Computed values

Crystal & Case & Functional & Remark & Result \\
\hline
a-HfO2 (6.7 OH/nm²) & reaction [C2H2N3]* + HfCp(NMe2)3 → NMe2* + [C2H2N3]Hf(C5H5)(NMe2)2* (HfCp(NMe2)3 = (cyclopentadienyl)tris(dimethylamido)hafnium) at a full inhibitor layer of 1,2,4-triazole (bound by triazole + OH* → C2H2N3* + H2O; 4.2 per nm²), 1.19 nm² cell & r2SCAN+rVV10 & not checked against measurements; an unconfirmed saddle; one patch of a glass that a learned potential made & apparent activation energy relative to the separated reactants 0.97 eV; activation barrier from the adsorbed state 1.97 eV \\
clean (0001) facet of Ru & reaction Ru(tmm)(CO)3 → C7H5O3Ru* + H* (by C-H scission; Ru(tmm)(CO)3 = tricarbonyl(trimethylenemethane)ruthenium) at a full inhibitor layer of acetone (bound by acetone → C3H5O* + ½ H2; 4.4 per nm²), 1.57 nm² cell & r2SCAN+rVV10 & an unconfirmed saddle; the inhibitors move aside, over an unknown barrier & Bader atomic charge of the Ru atom taking part in the reaction, at the transition state 0.12 e; Bader atomic charge of the C atom taking part in the reaction, at the transition state -0.34 e; Bader atomic charge of the H atom taking part in the reaction, at the transition state -0.03 e \\
bare (100) face of TiN & reaction [C2H5S]* + Mo(CO)6 → [C2H5S]Mo(CO)5* + CO at a full inhibitor layer of ethanethiol (bound by EtSH → C2H5S* + ½ H2; 5.0 per nm²), less one molecule per cell,, 1.78 nm² cell, gas at 10 Pa & transition-state theory on rev-vdW-DF2//r2SCAN+rVV10 & not checked against measurements; with estimated vibrations & Arrhenius activation energy referenced to the adsorbed state at 250 °C 0.98 eV; log10 of the first-order rate constant for reaction of the adsorbed species, in s⁻¹, at 250 °C 3.7; log10 γ (γ = reaction probability per collision) at 250 °C -11.3 \\
bare Cu(100) & reaction Hf(NMe2)4 → Hf(NMe2)3* + NMe2* (Hf(NMe2)4 = tetrakis(dimethylamido)hafnium) at a full inhibitor layer of aniline (bound by aniline → C6H6N* + ½ H2; 3.9 per nm²), less one molecule per cell,, 1.01 nm² cell, gas at 10 Pa & transition-state theory on optB88-vdW//r2SCAN+rVV10 & not checked against measurements; the product can fall back, so it assumes a further step that takes 1 s; with estimated vibrations & log10 of the site-normalised net rate (s⁻¹) at 150 °C, parallel reactions not considered -14.1; log10 of the site-normalised net rate (s⁻¹) at 250 °C, parallel reactions not considered -14.9; log10 of the site-normalised net rate (s⁻¹) at 350 °C, parallel reactions not considered -15.4 \\
Si(110), with one H on each top Si atom & GeCl4 adsorbed, 1.25 nm² cell, gas at 10 Pa & transition-state theory on optB88-vdW//r2SCAN+rVV10 & not checked against measurements & log10(θ) at adsorption-desorption equilibrium for the intact molecule, 250 °C, reactions ignored -8.4 \\
a-SiO2 (4.1 OH/nm²) & reaction O-H* + Ir(MeCp)(chd) → O-Ir(MeCp)(chd·H)* (Ir(MeCp)(chd) = (1,3-cyclohexadiene)(methylcyclopentadienyl)iridium), 1.45 nm² cell, gas at 10 Pa & transition-state theory on HSE06-D3(BJ)//r2SCAN+rVV10 & r2SCAN+rVV10 missed its lab check on sticking probabilities; one patch of a glass that a learned potential made; the product can fall back, so it assumes a further step that takes 1 s; the saddle may be that of another motion; the slab has a lower form; with estimated vibrations & log10 of the site-normalised net rate (s⁻¹) at 150 °C, parallel reactions not considered -4.5; log10 of the site-normalised net rate (s⁻¹) at 250 °C, parallel reactions not considered -6.5; log10 of the site-normalised net rate (s⁻¹) at 350 °C, parallel reactions not considered -7.9; log10 of the site-normalised net rate (s⁻¹) at 450 °C, parallel reactions not considered -8.9 \\
amorphous Si3N4 with 4.3 F and 4.3 NH per nm² & reaction N-H* + Hf(NEtMe)4 → N-Hf(NEtMe)3* + HNEtMe (Hf(NEtMe)4 = tetrakis(ethylmethylamido)hafnium), 1.16 nm² cell & HSE06-D3(BJ)//r2SCAN+rVV10 & r2SCAN+rVV10 missed its lab check on barriers; crowded by its periodic images; its edge-sharing tetrahedra may be unusually reactive; one patch of a glass that a learned potential made; the slab has a lower form & activation barrier from the adsorbed state 0.73 eV; apparent activation energy relative to the separated reactants -0.74 eV \\
clean (110) facet of W & reaction Hf(NMe2)4 → Hf(NMe2)3* + NMe2* (Hf(NMe2)4 = tetrakis(dimethylamido)hafnium) at a full inhibitor layer of butylsilane (bound by SiH3(nBu) → SiC4H11* + ½ H2; 4.7 per nm²), 1.48 nm² cell, gas at 10 Pa & transition-state theory on r2SCAN+rVV10 & not checked against measurements; from a constrained structure, not a true saddle; the final products' energy is unknown; with estimated vibrations & log10 of the site-normalised net rate (s⁻¹) at 150 °C, parallel reactions not considered -67.7; log10 of the site-normalised net rate (s⁻¹) at 250 °C, parallel reactions not considered -56.1; log10 of the site-normalised net rate (s⁻¹) at 350 °C, parallel reactions not considered -48.2 \\
amorphous Al2O3 with 7.2 OH/nm² after ruthenocene reacts as O-H* + RuCp2 → O-Ru(C5H5)* + CpH & reaction Ru(C5H5)* + H2 → RuH(C5H5)* + H* (with that H on an atom that held the fragment), 1.11 nm² cell, gas at 10 Pa & transition-state theory on HSE06-D3(BJ)//r2SCAN+rVV10 & not checked against measurements; a bond of the adsorbed molecule is much longer than in the gas; one patch of a glass that a learned potential made; the product can fall back, so it assumes a further step that takes 1 s; the slab has a lower form & log10 of the site-normalised net rate (s⁻¹) at 150 °C, parallel reactions not considered -12.9; log10 of the site-normalised net rate (s⁻¹) at 250 °C, parallel reactions not considered -12.5; log10 of the site-normalised net rate (s⁻¹) at 350 °C, parallel reactions not considered -12.2; log10 of the site-normalised net rate (s⁻¹) at 450 °C, parallel reactions not considered -12.0 \\
clean (0001) facet of Co & reaction CCTBA → C12H9Co2O6* + H* (by C-H scission; CCTBA = dicobalt hexacarbonyl tert-butylacetylene), 1.47 nm² cell & optB88-vdW//r2SCAN+rVV10 & r2SCAN+rVV10 missed its lab check on barriers & activation barrier from the adsorbed state 0.24 eV; apparent activation energy relative to the separated reactants -3.77 eV \\
clean (110) facet of Mo & MoO2Cl2 adsorbed on a full inhibitor layer of pinacolborane (bound by HBpin → BC6H12O2* + ½ H2; 2.6 per nm²), less one molecule per cell,, 1.54 nm² cell & transition-state theory on optB88-vdW//r2SCAN+rVV10 & not checked against measurements; with estimated vibrations & Arrhenius activation energy of molecular desorption at 400 °C 5.18 eV; lg(k_des/s⁻¹), molecular desorption, T = 250 °C -31.8; lg(k_des/s⁻¹), molecular desorption, T = 400 °C -20.6; lg(k_des/s⁻¹), molecular desorption, T = 550 °C -13.6 \\
a-InGaZnO4 (6.9 OH/nm²) & MoOCl4 adsorbed, 1.16 nm² cell & HSE06-D3(BJ)//r2SCAN+rVV10 & not checked against measurements; includes a rearrangement of the surface; one patch of a glass that a learned potential made; the adsorbed molecule has a nearly broken bond; the slab has a lower form & molecular adsorption energy (negative if bound) -2.76 eV \\